hydroxylated (001) surface of monoclinic ZrO$_{2}$ with 7.5 bridging OH groups per nm², surface Zr atom (bonded to 6 O, and to O of the adsorbate; 1.1 Å below the adsorbate-free surface's top heavy atom) beside the adsorbed product of the step O-Hf(NMe2)3* + H2O → O-Hf(NMe2)2(OH)* + HNMe2 (earlier: Hf(NMe2)4 binds at O-H and loses NMe2 as HNMe2), coverage 0.93 × 10¹⁴ cm⁻² / HSE06 ΔSCF on r2SCAN+rVV10 geometries (remark: its lab check passed, but had no case like this; its calibration, in a metal, may not carry over; the product may have lower forms; less sure for a transition metal in a compound) / core-level Zr 3d5/2 binding energy (from the vacuum level of the adsorbate-free surface, calibrated to one measured line): 186.63 eV